First-principles data

crystal, space group, case, method, remark, result
Heusler TiFe2Sn, -, "(110) slab, slab thickness = 4.2 Å", PBEsol, doubtful, mean NN distance 2.320 Å; geometric slab thickness excluding atomic radii 2.831 Å; shortest interatomic distance d_min 2.229 Å
NaLiAsPN4, "I-4, #82", -, HSE06@PBE, -, calculated lowest direct bandgap 5.956 eV
TiSnPtSe6, Cm, "sheet, 3 layers", PBE+D3(BJ), -, cleaving energy 0.53 J m⁻²
GeSi2C2Sn, "P3m1, #156", "(11-20) slab, slab thickness = 7.0 Å", PBEsol, -, specific surface energy 1.12 J m⁻²